First-principles data

Crystal, Space group, Theory, Screening parameter [Å⁻¹]
tetragonal ZnLi2SiS4, I-4, a fit to the RPA's screening (on r²SCAN's bands), 1.24
Li3AlH6, R-3, a fit to the RPA's screening (on r²SCAN's bands), 1.17
KAgSe, P-6m2, a fit to the RPA's screening (on r²SCAN's bands), 1.17
Ba2SiS4, Pnma, a fit to the RPA's screening (on r²SCAN's bands), 1.25
orthorhombic PbSbO2I, Cmcm, a fit to the RPA's screening (on r²SCAN's bands), 1.26
orthorhombic Lu2BaO4, Cmcm, a fit to the RPA's screening (on r²SCAN's bands), 1.43
cubic LuTl2LiF6, Fm-3m, a fit to the RPA's screening (on r²SCAN's bands), 1.31
rhombohedral Ag2NaF3, R-3m, a fit to the RPA's screening (on r²SCAN's bands), 1.39
orthorhombic Th2SeS3, Pmc21, a fit to the RPA's screening (on r²SCAN's bands), 1.35
triclinic GaPb2Br6Cl, P1, a fit to the RPA's screening (on r²SCAN's bands), 1.18
monoclinic Cd3Hg2S4Cl2, Cm, a fit to the RPA's screening (on r²SCAN's bands), 1.20
hexagonal CdS, -, a fit to the RPA's screening (on r²SCAN's bands), 1.23
orthorhombic PbIF, Pnma, a fit to the RPA's screening (on r²SCAN's bands), 1.17
monoclinic SnP2Se6, C2, a fit to the RPA's screening (on r²SCAN's bands), 1.19
tetragonal TiThO4, I41/a, a fit to the RPA's screening (on r²SCAN's bands), 1.43
tetragonal LuNaRb2Br6, I4/m, a fit to the RPA's screening (on r²SCAN's bands), 1.20
tetragonal Be2CaN2, I4/mcm, a fit to the RPA's screening (on r²SCAN's bands), 1.39
K2TlCl3, Cmmm, a fit to the RPA's screening (on r²SCAN's bands), 1.27
α-quartz SiO2, P3221, a fit to the RPA's screening (on r²SCAN's bands), 1.41
orthorhombic InK2Cl3, Cmmm, a fit to the RPA's screening (on r²SCAN's bands), 1.25
monoclinic Ba2RbBr5, P21/c, a fit to the RPA's screening (on r²SCAN's bands), 1.21
magnesite (MgCO3), R-3c, a fit to the RPA's screening (on r²SCAN's bands), 1.51
PbBiO2Br, P4/mmm, a fit to the RPA's screening (on r²SCAN's bands), 1.27
Ga2SeS2, Imm2, a fit to the RPA's screening (on r²SCAN's bands), 1.24
hexagonal ZnKP, P63/mmc, a fit to the RPA's screening (on r²SCAN's bands), 1.17
Li4NF, P4/nbm, a fit to the RPA's screening (on r²SCAN's bands), 1.22
rhombohedral Cs2HBr, R-3m, a fit to the RPA's screening (on r²SCAN's bands), 1.14